First-principles data

Within r2SCAN, the (114) surface plane of TaCo2B2 [I4/mmm, No. 139] (no spin) is found to have a surface energy γ of 3.29 J m-2. Within r2SCANh, Ca2SnO4 [Pbca, No. 61] (no spin) is found to have a formation energy from the elements of -2.69 eV/atom.